Simulation summary

LAK gives H4Mg2Pd (I4/mmm) an energy of formation of -0.21 eV per atom. PBEsol+D3(BJ) gives Ga2MgS2SeTe (P1) a theoretical band gap of 1.87 eV. PBEsol gives BrCdCl5RbY (P1) a theoretical band gap of 3.87 eV. WC gives Mn2ScSi2 (I4/mmm) a density of states within about 0.2 eV of the Fermi level of 0.570 states/eV per atom, a spin polarisation near the Fermi level of 13.18 % and a largest spin moment on one atom of 1.730 μB.